{"compound": "isolated slab with 8 metal-atom layers built from bulk P21/c HfO2 in the (011) orientation", "system": "37 Å² surface cell, 3 NH3 added to each of the top and bottom faces", "method": "r2SCAN+rVV10", "remark": "not checked against measurements; sensitive to the arrangement of H", "cation layer 1–2 spacing (numbering from the higher-E_vac side) [Å]": 1.479, "cation layer 2–3 spacing (numbering from the higher-E_vac side) [Å]": 2.162, "cation layer 3–4 spacing (numbering from the higher-E_vac side) [Å]": 1.519, "cation layer 4–5 spacing (numbering from the higher-E_vac side) [Å]": 2.149, "cation layer 5–6 spacing (numbering from the higher-E_vac side) [Å]": 1.523, "cation layer 6–7 spacing (numbering from the higher-E_vac side) [Å]": 2.150}
{"compound": "the gas-phase abstraction Ru(EtCp)(dmpd) + H → Ru(CH3C(CH2)CHC(CH2)CH2)(EtCp) + H2", "system": "dmpd: 2,4-dimethylpentadienyl", "method": "PBE0-D3(BJ)//ωB97X-D3(BJ)", "remark": "the same calculation in ωB97M-V missed its lab check on transition metals' reaction enthalpies", "enthalpy of reaction at 298 K [kJ/mol]": -28.4}
{"compound": "H-terminated Si(100)-(2×1) (one H per dimer atom)", "system": "ordered monolayer of the alkyne C14H26 (Si-H* + R-C≡CH → Si-CH=CHR*, R = dodecyl), grafting density 3.38 molecules/nm², 2 per simulation cell", "method": "BEEF-vdW on rev-vdW-DF2 geometries", "remark": "this kind of calculation missed its lab check; such changes were mostly too negative", "vacuum level shift ΔE_vac on coating, excluding band bending [eV]": -0.86}
{"compound": "clean Ru(0001) vs. amorphous TiO2 with 4.1 OH/nm²", "system": "initial uptake of tricarbonyl(2,3-dimethylbutadiene)ruthenium with no inhibitor, P_prec = 10 Pa", "method": "transition-state theory on optB88-vdW//r2SCAN+rVV10 (no better than guessing on published processes)", "remark": "r2SCAN+rVV10 missed its lab check on sticking probabilities; first steps on ideal surfaces, not a film's selectivity; one patch of a glass that a learned potential made; the limits are for a further step that takes 1 s or no time; this approach missed its lab check on selectivity; uptake on Ru(0001) may be too high", "lower estimate of log10 of the relative uptake rate, Ru(0001) vs. TiO2, at T = 150 °C": 1.5, "lower estimate of log10 of the relative uptake rate, Ru(0001) vs. TiO2, at T = 250 °C": 2.3, "lower estimate of log10 of the relative uptake rate, Ru(0001) vs. TiO2, at T = 350 °C": 2.8, "upper end of the range of log10(rate on Ru(0001) / rate on TiO2) for uptake at 150 °C": 10.1, "upper end of the range of log10(rate on Ru(0001) / rate on TiO2) for uptake at 250 °C": 11.2, "upper end of the range of log10(rate on Ru(0001) / rate on TiO2) for uptake at 350 °C": 10.2}